O vacancy near the amorphous HfO2/amorphous SiO2 interface (model 2) (1.0 Å into the a-HfO2 from interface 1) was studied in TASK (remark: one site in one model; the same calculation in HSE06 missed its lab check), where its defect level (+1/0) above EV of a-HfO2 equals 3.52 eV. defect complex of an oxygen vacancy and an added hydrogen atom near the a-HfO2/a-Al2O3 heterointerface (5.0 Å into the a-Al2O3 from interface 1) was studied in HISS (remark: one site in one model; a metastable level in HSE06; the glass itself may hold the carrier; the same calculation in HSE06 missed its lab check), where its defect level (+1/0) above EV of a-HfO2 equals 5.55 eV.